Calculated properties

* initially bare Cu2O(111), after adsorbing 14.5 HCl per nm², 1.24 nm² cell: r2SCAN+rVV10 (remark: a rebuilt layer, which a real surface needn't reach; from a provisional projection) mean ICOHP of the intact back bonds to Cu, O before the modification (surface Cu bonded to 1 Cl of the added atoms) -1.07 eV, mean ICOHP of the intact back bonds to Cu, O after the modification (surface Cu bonded to 1 Cl of the added atoms) -1.09 eV